## MnFe2PdNi2 in No. 99
MACE-MPA-0 (machine-learned potential) results
min. optical phonon freq. at Γ (imag. as negative): 85.49 cm⁻¹

## Co2Pt3Ni4 in C2/m
PET-OMat-S (machine-learned potential) results
min. optical phonon freq. at Γ (imag. as negative): 103.4 cm⁻¹

## ordered In0.6Ga0.4Te in No. 12
DFT-PBEsol results
min. optical phonon freq. at Γ (imag. as negative): 35.83 cm⁻¹

## KBaSb in No. 194
DFT-PBEsol results
min. optical phonon freq. at Γ (imag. as negative): 60.48 cm⁻¹

## Fe3Co in No. 129
DFT-PBEsol results
min. optical phonon freq. at Γ (imag. as negative): 114.7 cm⁻¹

## Ti5ZnSb2 in No. 140
DFT-PBEsol results
min. optical phonon freq. at Γ (imag. as negative): 85.68 cm⁻¹

## Nb2TiSe6 in No. 12
rVV10 results
min. optical phonon freq. at Γ (imag. as negative): 70.89 cm⁻¹

## Ag2In2GeO6 in No. 12
DFT-PBEsol results
min. optical phonon freq. at Γ (imag. as negative): 41.00 cm⁻¹

## La2Y3 in No. 166
DFT-PBEsol results
min. optical phonon freq. at Γ (imag. as negative): 35.13 cm⁻¹

## SrGe2I6 in No. 12
rev-vdW-DF2 results
min. optical phonon freq. at Γ (imag. as negative): 24.51 cm⁻¹

## Sr4Mg3Zn2 in No. 12
PET-OMat-S (machine-learned potential) results
min. optical phonon freq. at Γ (imag. as negative): 53.78 cm⁻¹

## In4GaNAs4 in No. 82
DFT-PBEsol results
min. optical phonon freq. at Γ (imag. as negative): 58.45 cm⁻¹

## Sc6As5Se in No. 12
DFT-PBEsol results
min. optical phonon freq. at Γ (imag. as negative): 114.6 cm⁻¹

## Tl3In2I5 in C2/m
PET-OMat-S (machine-learned potential) results
min. optical phonon freq. at Γ (imag. as negative): 22.79 cm⁻¹

## ordered Hg0.25Zn0.75S0.75Te0.25 in No. 156
Stillinger-Weber (force field) results
min. optical phonon freq. at Γ (imag. as negative): 49.31 cm⁻¹

## TiCo6Si6 in No. 191
MACE-MPA-0 (machine-learned potential) results
min. optical phonon freq. at Γ (imag. as negative): -60.52 cm⁻¹

## Ge4S2SeTe in R3m
PET-OMat-S (machine-learned potential) results
min. optical phonon freq. at Γ (imag. as negative): 41.85 cm⁻¹

## Sr2PdIn2 in No. 12
DFT-PBEsol results
min. optical phonon freq. at Γ (imag. as negative): 48.05 cm⁻¹

## Cs2Rh2NiS4 in No. 69
DFT-PBEsol results
min. optical phonon freq. at Γ (imag. as negative): -116.5 cm⁻¹

## Zr4ZnSb in No. 124
PET-MAD-S 1.6 (machine-learned potential) results
min. optical phonon freq. at Γ (imag. as negative): 66.14 cm⁻¹

## Pt3NiAl5 in No. 156
DFT-PBEsol results
min. optical phonon freq. at Γ (imag. as negative): 34.57 cm⁻¹

## Au2Ag3 in C2/m
DFT-PBEsol results
min. optical phonon freq. at Γ (imag. as negative): 82.98 cm⁻¹

## ScHfCuGa in F-43m
MACE-MPA-0 (machine-learned potential) results
min. optical phonon freq. at Γ (imag. as negative): 59.42 cm⁻¹

## Sc3AuO6 in No. 2
DFT-PBEsol results
min. optical phonon freq. at Γ (imag. as negative): 125.6 cm⁻¹